DFT results

compound & system & theory & remark & result \\
\hline
diamond cubic silicon & (Cl$_{i}$–Se$_{Si}$) defect complex, charge +1, Cs symmetry, local vibrational mode: the only one, mainly a stretch of Si-Cl & r2SCAN meta-GGA & - & harmonic vibrational wavenumber 559 cm^-1; vibrational wavenumber in the harmonic approximation using a cell with 64 sites and a single k point 562 cm^-1; harmonic wavenumber (³⁷Cl in place of ³⁵Cl at the defect's Cl) 552 cm-1; harmonic frequency with one ²⁸Si atom 2.05 Å from the defect's Cl replaced by ³⁰Si 551 cm^-1 \\
α-alumina & C$_{i}$ center, charge 0, C1 symmetry, local vibrational mode: the 2nd highest of 2, an asymmetric Al-C-Al stretch & PBEsol at r2SCAN's lattice & its lab check passed, but had no case like this & harmonic vibrational wavenumber 949 cm^-1 \\